DFT results

Calculations on a Ga atom (bonded to 4 O; 2.10 Å from the defect) at an O vacancy holding one H (charge +1; as H on metal; the missing O was bonded to 1 In, 1 Ga and 1 Zn; nearest metals In at 1.7 Å, Ga at 2.1 Å, Zn at 2.2 Å, Zn at 2.8 Å and Ga at 3.0 Å) in amorphous InGaZnO$_4$ cooled from the melt at 3 K/ps with LAK on r2SCAN geometries (remark: such values missed their lab check; a learned potential made the glass) yield a gallium-71 quadrupolar coupling C_Q of -16.4 MHz.